{"formula": "bixbyite In2O3", "sg": "Ia-3", "case": "Hf on In's site next to a vacancy of O, on the In site with 6 O neighbours at a mean 2.19 Å, net spin 1 μB at charge +2 and 0 μB at charge +1", "xc": "HSE06", "remark": "the pair isn't bound at some charges; such values missed their lab check", "relaxation energy (charge +2, from the geometry of charge +1) [eV]": 0.79, "Huang Rhys factor (charge +2, from the geometry of charge +1)": 46, "effective phonon energy (charge +2, along the +2/+1 configuration coordinate) [meV]": 13, "effective phonon energy (charge +1, along the +2/+1 configuration coordinate) [meV]": 16}
{"formula": "m-HfO2", "case": "Nb_Hf-H_i associate, spin-polarized, total moment 1 μB at charge state -1 and 2 μB at charge state -2, not the lowest-energy structure but a metastable one at charge state -1", "xc": "HSE06", "remark": "the pair isn't bound at some charges; such values missed their lab check", "relaxation energy (charge -1, from the geometry of charge -2) [eV]": 0.97, "Huang Rhys factor (charge -1, from the geometry of charge -2)": 18, "effective phonon energy (charge -1, along the -1/-2 configuration coordinate) [meV]": 48, "relaxation energy (charge -2, from the geometry of charge -1) [eV]": 0.96, "Huang Rhys factor (charge -2, from the geometry of charge -1)": 18, "effective phonon energy (charge -2, along the -1/-2 configuration coordinate) [meV]": 46}